{"formula": "FeRhGa₂", "sg": "I4/mmm", "xc": "DFT-r2SCAN", "formation energy from the elements [eV per atom]": -0.35}
{"formula": "chalcopyrite CuBSe2", "sg": "I-42d", "xc": "DFT-r2SCAN", "formation energy from the elements [eV per atom]": -0.19}
{"formula": "LiGaO₂", "sg": "I4̄2d", "xc": "r2SCAN+rVV10", "formation energy from the elements [eV per atom]": -2.23}
{"formula": "In₃P₂", "sg": "Cm", "xc": "r2SCAN+rVV10", "formation energy from the elements [eV per atom]": -0.25}
{"formula": "Fe₅Pd", "sg": "P3̄m1", "xc": "DFT-r2SCAN", "formation energy from the elements [eV per atom]": -0.01}
{"formula": "Hf₂NbFe", "sg": "R3̄m", "xc": "DFT-r2SCAN", "formation energy from the elements [eV per atom]": -0.04}
{"formula": "Ca₆La₂NiMn₃Ge₄O₂₄", "sg": "R3̄", "xc": "DFT-r2SCAN", "formation energy from the elements [eV per atom]": -2.58}
{"formula": "Mg₂SnPBr₃", "sg": "P3̄m1", "xc": "r2SCAN+rVV10", "formation energy from the elements [eV per atom]": -1.19}